DFT results

[hybrid DFT (HSE06)] MgTiZn in P4/nmm: bulk modulus = 71 GPa
[BLYP] MgTi3C in Pm-3m, no. 221 (remark: doubtful: it includes the strain energy of another functional's geometry): formation energy = -0.41 eV/atom
[AM05] CsKS in P4/nmm: volume = 35.9 Å³/atom
[hybrid DFT (HSE06)] FeCu4S4 in I-42m, no. 121: magnetic moment = 0.44 μB/atom